Computed values

Q: What does r2SCAN+rVV10 give for a surface N atom (bonded to 2 H and Si, and to Si of the adsorbate; 0.8 Å below the adsorbate-free surface's top heavy atom) beside intact adsorbed SiHCl3 on non-crystalline Si3N4 functionalized with NH2 at 4.3 groups/nm² and NH at 4.3 groups/nm² (θ = 0.86 nm⁻²) (remark: one small patch, and a learned potential made the glass; the surface is metastable, as it has a lower form)?
A: The bond length d(N-H) is 1.02 angstrom, the bond length d(N-Si) is 1.84 angstrom and the nitrogen–silicon bond distance to the adsorbate is 2.06 angstrom.

Task: estimate the r2SCAN+rVV10 result for an N atom (bonded to H and 2 C) of gaseous N,N'-di-tert-butylacetamidine (HtBu-amd) (isolated, in vacuum).
Answer: bond length d(N-H) 1.00 angstrom, minimum bond distance r_min(N–C) 1.37 angstrom and length of the longest nitrogen–carbon bond 1.47 angstrom

Task: estimate the r2SCAN+rVV10 result for a surface N atom (bonded to 2 H and Si, and to Hf of the adsorbate; 0.1 Å below the adsorbate-free surface's top heavy atom; one of 2 alike) beside the adsorbed product of the step N-H* + HfCl4 → N-HfCl3* + HCl on SiO2(101) (α-cristobalite, 4.9 NH2 nm⁻²) (θ = 0.61 nm⁻²) (remark: one of several forms of this termination; the surface is metastable, as it has a lower form; the product may have lower forms).
Answer: bond length d(N-H) 1.02 angstrom, bond length d(N-Si) 1.74 angstrom and nitrogen–hafnium bond distance to the adsorbate 2.52 angstrom

Task: estimate the r2SCAN+rVV10 result for an N atom (in C8H21N2Si; bonded to H, C and Si, and to Ti of the surface; one of 2 alike) of reacted SiH2(NHtBu)2 (split into C8H21N2Si (on Si and Ti) and H (on Si)) on bare (001) surface of C54-TiSi2 (θ = 0.64 nm⁻²) (remark: the thin slab distorts; the surface is metastable, as it has a lower form; other products may be lower).
Answer: bond length d(N-H) 1.02 angstrom, bond length d(N-C) 1.52 angstrom, bond length d(N-Si) 1.81 angstrom, N–Ti bond length to the surface 2.39 angstrom and Δz above the uppermost heavy atom of the adsorbate-free surface 2.4 angstrom

Q: What does r2SCAN+rVV10 give for an N atom (bonded to H and 2 C, and to Cu of the surface) of intact adsorbed HNMe2 on bare (111)-oriented copper surface (θ = 1.14 nm⁻²)?
A: The bond length d(N-H) is 1.02 angstrom, the bond length d(N-C) is 1.47 angstrom, the N–Cu bond length to the surface is 2.12 angstrom and the Δz above the uppermost heavy atom of the adsorbate-free surface is 2.3 angstrom.

Task: estimate the r2SCAN+rVV10 result for an N atom (in C8H25N4Sn; bonded to H, 2 C and Sn; donating an H bond to O) of reacted Sn(NMe2)4 (turned into C8H25N4Sn (with H from the slab, on Hf and O)) on hydroxylated (-111) face of monoclinic-phase HfO2 bearing 2.3 terminal and 2.3 bridging OH groups per square nanometer (θ = 0.76 nm⁻²) (remark: other products may be lower).
Answer: bond length d(N-H) 1.04 angstrom, minimum bond distance r_min(N–C) 1.47 angstrom, length of the longest nitrogen–carbon bond 1.48 angstrom, bond length d(N-Sn) 2.47 angstrom, H···O distance of the donated hydrogen bond 1.76 angstrom and Δz above the uppermost heavy atom of the adsorbate-free surface 1.5 angstrom

Task: estimate the r2SCAN+rVV10 result for a surface N atom (bonded to H and 3 Al; donating an H bond to O; 1.7 Å below the surface's top heavy atom; one of 6 alike) of (OH + H)/AlN(10-10) (one Al-OH bond per top Al, one N-H bond per top N) (remark: the surface is metastable, as it has a lower form).
Answer: bond length d(N-H) 1.03 angstrom, minimum bond distance r_min(N–Al) 1.88 angstrom, length of the longest nitrogen–aluminum bond 1.90 angstrom and H···O distance of the donated hydrogen bond 2.23 angstrom

Task: estimate the r2SCAN+rVV10 result for a surface N atom (bonded to H and Ga, and to Mo of the adsorbate; 0.1 Å above the adsorbate-free surface's top heavy atom) beside the adsorbed product of the step N-H* + MoO2Cl2 → N-MoO2Cl* + HCl on (NH2 + H)/GaN(10-10) (one Ga-NH2 bond per top Ga, one N-H bond per top N) (θ = 1.01 nm⁻²) (remark: the product may have lower forms).
Answer: bond length d(N-H) 1.02 angstrom, bond length d(N-Ga) 1.90 angstrom and nitrogen–molybdenum bond distance to the adsorbate 1.93 angstrom

Task: estimate the r2SCAN+rVV10 result for an N atom (bonded to 3 H, and to Rh of the surface) of intact adsorbed NH3 on bare (111)-oriented rhodium surface (θ = 1.01 nm⁻²).
Answer: bond length d(N-H) 1.02 angstrom, N–Rh bond length to the surface 2.13 angstrom and Δz above the uppermost heavy atom of the adsorbate-free surface 2.2 angstrom

Task: estimate the r2SCAN+rVV10 result for an N atom (bonded to 2 H and C, and to Mo of the surface) of intact adsorbed BuNH2 on Mo(110) with half a monolayer of O adsorbed at three-fold hollows in a (2×1) pattern (θ = 0.89 nm⁻²).
Answer: bond length d(N-H) 1.02 angstrom, bond length d(N-C) 1.49 angstrom, N–Mo bond length to the surface 2.34 angstrom and Δz above the uppermost heavy atom of the adsorbate-free surface 1.3 angstrom

Q: What does r2SCAN+rVV10 give for an N atom (bonded to 2 H and N, and to Al of the surface) of intact adsorbed N2H4 on F-terminated amorphous Al2O3 (7.2 F nm⁻²) (θ = 0.90 nm⁻²) (remark: one small patch, and a learned potential made the glass; the surface is metastable, as it has a lower form)?
A: The bond length d(N-H) is 1.02 angstrom, the bonded N–N distance is 1.45 angstrom, the N–Al bond length to the surface is 2.02 angstrom and the Δz above the uppermost heavy atom of the adsorbate-free surface is 0.2 angstrom.

Task: estimate the r2SCAN+rVV10 result for an N atom (bonded to H, and to 3 Ir of the surface) of intact adsorbed NH on bare Ir(111) (coverage 0.98 per nm²).
Answer: bond length d(N-H) 1.02 angstrom, minimum adsorbate–substrate bond length d(N–Ir) 2.00 angstrom, length of the longest bond from nitrogen to surface iridium 2.01 angstrom and Δz above the uppermost heavy atom of the adsorbate-free surface 1.3 angstrom